Computed values

Compound & Symmetry & Case & Functional & Remark & Result \\
\hline
bare TiN(100) surface & - & reaction phenol → OPh* + H* (by O-H scission, with the H going to the surface's N), 1.16 nm² supercell, gas pressure 10 Pa & transition-state theory on r2SCAN+rVV10 & this method missed its lab check on sticking probabilities; the product can fall back, so it assumes a further step that takes 1 s & log10 of the net rate per site in s⁻¹ at 150 °C, for this reaction in the absence of competing ones 3.0; log10 of the net rate per site in s⁻¹ at 250 °C, for this reaction in the absence of competing ones -0.1; log10 of the net rate per site in s⁻¹ at 350 °C, for this reaction in the absence of competing ones -2.2; log10 of the net rate per site in s⁻¹ at 450 °C, for this reaction in the absence of competing ones -3.8 \\
unsupported 6-cation-layer ZrO$_{2}$ (010) slab cleaved from the monoclinic P21/c phase & - & NH$_{3}$ adsorbed on both faces, 1 per 27 Å² on each & LDA on r2SCAN+rVV10 geometries & not checked against measurements; sensitive to the arrangement of H & abs(E$_{vac}$(top face) − E$_{vac}$(bottom face)) 0.00 eV \\
beta-Ga2O3 & C2/m & F on O's site, charge +1, at a 3-fold site of O, Cs symmetry & RPBE at r2SCAN's lattice & - & d$_{min}$(F–Ga) at the defect 1.952 Å \\
gas-phase reaction CoCl2(C2H4) → CoCl2 + C2H4 & - & - & PBE0-D3(BJ) & this method missed its lab check & BDE_298 55.3 kJ/mol; ΔrS(298 K, 1 bar) 112 J/(mol K) \\
rock-salt yttrium monoselenide & - & r2SCAN-relaxed structure & DFT-r2SCAN & the lattice has imaginary phonons at 295 K in one or more functionals & average Fermi velocity 9.14 ×10⁵ m/s \\
dissociative ionization of gaseous Nb(SH)$_{4}$ to Nb(SH)$_{3}$⁺ + SH + 2e⁻ by electron impact & - & - & r2SCAN-D4//ωB97X-D3(BJ) & not checked against measurements & thermodynamic threshold energy at 0 K 10.79 eV \\
NiSi & Pmmn & r2SCAN structure, axes a < b < c & DFT-HSE06 & - & ρλ along the a axis at constant λ 14.5 ×10⁻¹⁶ Ω m²; resistivity–mean free path product for transport along b, constant-λ approximation 15.8 ×10⁻¹⁶ Ω m²; (ρ₀λ)_c, constant mean free path 11.2 ×10⁻¹⁶ Ω m²; ρλ product (constant mean free path, from the direction-averaged conductivity) 13.6 ×10⁻¹⁶ Ω m² \\
gas-phase reaction Be(NH2)2 → Be(NH2) + NH2 & - & - & r2SCAN-D4//PBE0-D3(BJ) & not checked against measurements & BDE_298 460.5 kJ/mol \\
interstitial H in amorphous In-Ga-Zn oxide (In:Ga:Zn = 2:1:1) & - & 171-atom sample no. 4 & HSE06 (relaxed in HSE06) & a learned potential made the glass; not checked against measurements; the RPA puts such levels lower in energy & +1/-1 charge-state transition level measured downward from the CBM (each charge at its preferred site, non-hydride configurations excluded at -1) -0.87 eV; E$_{CBM}$ − ε(+1/-1), each charge state in its own ground-state site -0.55 eV \\
amorphous indium gallium oxide with an atomic In:Ga ratio of 2:1 & - & O atom (bonded to 2 In and 2 Ga; to 2 In and 1 Ga without the defect; 3.65 Å from the defect) at an O vacancy (charge +2; the missing O was bonded to 1 In and 2 Ga; nearest metals Ga at 2.3 Å, Ga at 2.4 Å, In at 2.4 Å, Ga at 3.1 Å and Ga at 3.1 Å) & DFT-r2SCAN & such values missed their lab check; a learned potential made the glass; the structure isn't a minimum in HSE06; includes a lasting rearrangement of the glass & electric quadrupole coupling constant C_Q of the O-17 nucleus 3.71 MHz; quadrupolar asymmetry parameter η$_{Q}$ 0.48 \\
S_Mo substitutional defect at the (112) symmetric [1-10]-tilt grain boundary in C11b MoSi$_{2}$ & - & most open Mo substitutional site, solute coverage 1/0.82 nm⁻² & DFT-r2SCAN & not checked against measurements; the solute relaxes over 1 Å off that site & segregation energy relative to a substitutional site in bulk MoSi$_{2}$ (negative = favorable segregation) -2.14 eV \\
α-aluminum oxide & R-3c, no. 167 & nitrogen–hydrogen defect pair (N$_{O}$–H$_{i}$), charge 0, atom: N with 1 H at 1.02 Å and 4 Al at 1.88 to 2.03 Å, part of the defect & HSE06 ΔSCF on r2SCAN geometries & such values missed their lab check & ΔE$_{B}$(N 1s) relative to N_O (q = -1) 2.70 eV \\
clean Ru(0001) surface & - & reaction [C6H17N2Si]* + HfCl4 → Cl* + [C6H17N2Si]HfCl3* at a full inhibitor layer of bis(dimethylamino)dimethylsilane (bound by SiMe2(NMe2)2 → SiC6H17N2* + ½ H2; 1.9 per nm²), 1.57 nm² supercell, gas pressure 10 Pa & transition-state theory on rev-vdW-DF2//r2SCAN+rVV10 & not checked against measurements; from a constrained structure, not a true saddle; the constraint may raise the top; the product can fall back, so it assumes a further step that takes 1 s; with estimated vibrations & log10 of the net rate per site in s⁻¹ at 150 °C, for this reaction in the absence of competing ones -7.0; log10 of the net rate per site in s⁻¹ at 250 °C, for this reaction in the absence of competing ones -8.1; log10 of the net rate per site in s⁻¹ at 350 °C, for this reaction in the absence of competing ones -8.9 \\
amorphous indium gallium oxide with an atomic In:Ga ratio of 1:2 & - & O atom (bonded to 1 In and 2 Ga; 3.82 Å from the defect) at interstitial H (charge +1; as a hydroxyl; nearest metals Ga at 2.4 Å, Ga at 2.4 Å, Ga at 2.7 Å, Ga at 2.8 Å and Ga at 3.0 Å) & HSE06 on r2SCAN geometries & such values missed their lab check; a learned potential made the glass; includes a lasting rearrangement of the glass; the sign means little, as η is near 1 & electric quadrupole coupling constant C_Q of the O-17 nucleus 4.87 MHz \\
the aqueous equilibrium [Ru(NH3)4(H2O)2]²⁺ ⇌ [Ru(NH3)4(OH)(H2O)]⁺ + H⁺ & - & - & PBE0-D3(BJ)/SMD//B3LYP-D4 with no outer waters and a literature proton hydration energy & the same calculation in ωB97M-V/SMD missed its lab check; the method's mean absolute error on like measurements is 4.1 log units & acid dissociation constant (pKa) at 25 °C 16.0 \\
amorphous Al2SiO5 & - & one He atom, at one cell's lowest site, centred 2.63 Å from the nearest atom of the undisturbed glass, closest contact He to O 2.65 Å, at rest & r2SCAN+rVV10 & a learned potential made the glass & He Bader charge -0.02 e; Δr$_{max}$ of the host atoms 0.02 Å; glass deformation energy E$_{def}$ 0.00 eV \\
reaction Ni(Me-amd)2* → Ni(Me-amd)* + Me-amd* on Ni-terminated δ-Ni2Si(100) (axes b < a < c) precovered with 6.4 CH3 per nm² & - & 1.57 nm² cell, Me-amd: N,N'-dimethylacetamidinate & r2SCAN+rVV10//rev-vdW-DF2 & the same calculation in rev-vdW-DF2 missed its lab check on clean surfaces' barriers; the barrier may be too high, as the path starts above the reactants' lowest state; the saddle has no imaginary mode on a rigid slab; the surface itself rearranges; the layer rearranges into a higher form than its reference, and a lower one may exist; DFT didn't follow the whole path; the saddle is mainly another motion than the bond's breaking & saddle-point energy with respect to the gaseous reactant -1.20 eV \\
gaseous InCl(NEt2) & - & name: chloro(diethylamido)indium & r2SCAN-D4//ωB97X-D3(BJ) & not checked against measurements & vertical IP 8.07 eV; vertical EA 1.36 eV; electron affinity (adiabatic) 2.34 eV; vertical electron detachment energy of the anion 2.79 eV \\
pair of neutral He and Tl atoms in vacuum & - & unrestricted formalism, lowest electronic state obtained & scalar-relativistic r2SCAN & - & difference between the numbers of majority- and minority-spin electrons at 2.4 Å 1; difference between the numbers of majority- and minority-spin electrons at 2.6 Å 1; difference between the numbers of majority- and minority-spin electrons at 2.8 Å 1 \\
atomic N adsorbed on bare CoSi2(111), ending in a Si-Co-Si trilayer & - & coverage 0.91 per nm² & r2SCAN+rVV10 & a bond of the surface opens & shortest N(adsorbate)-Si(surface) bond length 1.79 Å \\
Si2H6 adsorbed on bare monoclinic HfO2(-111) & - & coverage 0.76 per nm², intact & r2SCAN+rVV10 & not checked against measurements; at best metastable, as a reacted form is lower in r2SCAN+rVV10 & E$_{slab}$+ads − E$_{slab}$ − E$_{ads}$,free -1.13 eV \\
dissociative electron attachment to gas-phase RuCl3Br yielding RuCl2Br⁻ + Cl & - & - & ωB97M-V//ωB97X-D3(BJ) & not checked against measurements; a ground state's spin is unsure & thermodynamic threshold energy at 0 K -1.48 eV \\
fcc Ir symmetric tilt Σ5 (310)/[001] GB with Ti solute & - & preferred segregation site, areal solute density 1/0.94 nm⁻² & DFT-r2SCAN & - & shortest Ti–Ir interatomic distance involving the solute 2.61 Å; Bader charge on the Ti solute atom 1.63 e; volume of the Voronoi polyhedron around the Ti solute 14.1 Å^3 \\
the gas-phase dissociation InCl(NH2) → InCl + NH2 & - & - & r2SCAN-D4//ωB97X-D3(BJ) & not checked against measurements & bond dissociation energy at 0 K 0.97 eV \\
tetravanadium heptoxide & P-1, no. 2 & - & optB88-vdW//rev-vdW-DF2 & open d shells are described poorly without a U; only collinear orders in a small cell were searched & net moment m per formula unit 6 μ_B; site magnetic moment (max.) 1.55 μ_B \\
CNCNC(ads) → CNC(ads) + CN(ads) on Ni(111) & - & - & rev-vdW-DF2 & this method missed its lab check & activation barrier relative to the adsorbed reactant 0.70 eV \\
CoSi & P213 & free-standing 1.31 nm thick (100) film, 24 atomic layers, both faces Co/Si-terminated and cut 0.87 Å above the next Co/Si layer & PBEsol on rescaled r2SCAN geometries & functionals differ widely on its moments & highest atom-resolved magnetic moment 0.00 μ_B \\
the gas-phase ion-pair formation e⁻ + CpH → Cp⁺ + H⁻ + e⁻ & - & parent molecule: cyclopentadiene & r2SCAN-D4//ωB97X-D3(BJ) & not checked against measurements & thermodynamic threshold energy at 0 K 10.77 eV \\
aqueous cleavage of the Si-O bond of SiH-O at a corner of the cage Si4O6, whose other corners bear H (a cluster model of hydrogen silsesquioxane) by water (helped by H3PO4) & - & 3 additional explicit water molecules, 1 M etchant, associative mechanism & ωB97M-V/SMD//B3LYP-D4 & this method missed its lab check & ΔG(INT3, adduct) vs. separated reactants at 25 °C 36.5 kJ/mol; Gibbs energy of the fourth transition state relative to the separated reactants (Si-O breaks and 3 H transfers, 25 °C) 52.6 kJ/mol; ΔG of the product complex vs. separated reactants (25 °C) -51.3 kJ/mol \\
the reaction Ru(acac)3* → Ru(acac)2* + acac* on Al-terminated RuAl(100) precovered with 1.2 acac per nm² & - & 1.61 nm² cell, acac: acetylacetonate & harmonic transition-state theory on r2SCAN+rVV10//rev-vdW-DF2 & the same calculation in rev-vdW-DF2 missed its lab check on clean surfaces' barriers; the path may rise further; only an estimate, as no saddle converged; may be too fast, as any rise to the separated fragments isn't counted & log10 of the forward rate constant in s⁻¹ at 200 °C 11.9; log10 of the forward rate constant in s⁻¹ at 300 °C 11.9; log10 of the forward rate constant in s⁻¹ at 400 °C 12.0 \\
the gas-phase silylation RuOF4 + Si2H6 → RuO(SiH3)F3 + SiH3F & - & - & PW6B95-D3(BJ)//ωB97X-D3(BJ) & not checked against measurements; a species has a lower, rearranged form & Δ$_{r}$H(298 K) -232.7 kJ/mol \\
zinc sulphide (1 1 0) surface & F-43m, no. 216 & slab thickness 19.1 Å, 1×1 surface unit cell, geometry optimized, interplanar distance at the cut 1.91 Å, mixed Zn/S termination on both faces, Zn at depth 0.56 Å from the uppermost atom & DFT-r2SCAN & - & vertical shift from the bulk lattice site (positive towards the vacuum) -0.44 Å; magnitude of the lateral shift from the unrelaxed bulk position 0.36 Å; QTAIM atomic charge 0.90 e; minimum Zn-S distance 2.253 Å \\